Simulation summary

Compound & Space group & Functional & Result \\
\hline
K$_2$Ag$_2$PbF$_6$ & C2/m, #12 & DFT (r2SCAN) & formation energy per atom -2.12 eV per atom \\
Nb12PdGa3 & Pmmm & DFT (r2SCAN) & real part of the relative permittivity at 633 nm -8.0; imaginary dielectric function ε$_2$(633 nm) 32 \\
BaAsSe3 & P21/c & r2SCAN+rVV10 & calculated minimum vertical gap between the valence and conduction bands 1.95 eV \\
Zr$_2$Ni$_2$GaBi & I$\bar{4}$2d, #122 & r2SCAN shifted to the HSE06 gap+SOC & long-wavelength index of refraction 4.62; high-frequency relative permittivity 21.3; index of refraction at 589 nm 4.62; Δn (long-wavelength limit) 0.008; birefringence at a wavelength of 589 nm 0.263; photon energy at which the direct absorption coefficient reaches 1 μm⁻¹ 0.87 eV \\
Cs$_6$HCl$_2$F$_3$ & C2/m, #12 & r2SCAN+rVV10 & formation energy relative to the convex hull 39 meV atom⁻¹; E$_{coh}$ 3.27 eV per atom; mass density 4.03 g/cm³ \\
CaPt$_4$In & F$\bar{4}$3m, #216 & DFT (r2SCAN) & volume-normalized absorption cross section of a small nanosphere in water (400–700 nm) 13 μm²/μm³; volume-normalized absorption cross section of a small nanosphere in water (700–1350 nm) 5.2 μm²/μm³ \\
La$_2$NiAl$_6$Si$_4$ & R$\bar{3}$m, #166 & DFT (r2SCAN) & La 5d projected DOS at the Fermi level (states/eV per La atom) 0.44; La 4f projected DOS at the Fermi level (states/eV per La atom) 0.058; Ni 3d projected DOS at the Fermi level (states/eV per Ni atom) 0.15; Al 3p projected DOS at the Fermi level (states/eV per Al atom) 0.13; Si 3p projected DOS at the Fermi level (states/eV per Si atom) 0.13 \\
Ru$_2$MnSi & P4/mmm, #123 & r2SCAN+SOC & magnetocrystalline anisotropy coefficient 0.86 MJ/m³; anisotropy energy E$_{ani}$ 0.27 meV per magnetic atom; μ₀H_K 3.1 T; hardness parameter κ 1.50; theoretical maximum energy product 96 kJ/m³; spin-only magnetisation 0.69 T \\
NbPd$_6$Sb & P4/mmm, #123 & DFT (r2SCAN) & lightness (L*) 82; CIELAB red-green coordinate a* 0.00; colour coordinate b* 3; CIELAB chroma 3 \\
Fr$_3$RbTe$_2$O$_8$ & P$\bar{3}$m1, #164 & DFT (r2SCAN) & 2p orbital population per O atom (occupied states) 5.0; centroid of the occupied O 2p PDOS (E$_{VBM}$ = 0) -1.09 eV \\
CrMoO4 & C2/c & hybrid DFT (HSE06) & magnitude of the largest Cr magnetic moment within atomic spheres 3.06 Bohr magnetons \\
Nb$_3$Ni$_2$Si & Fd$\bar{3}$m, #227 & DFT (r2SCAN) & plasma energy ħω_p 1.64 eV; RMS Fermi velocity 1.44 ×10⁵ m/s; ρ$_{0λ}$ product 27.7 ×10⁻¹⁶ Ω m² \\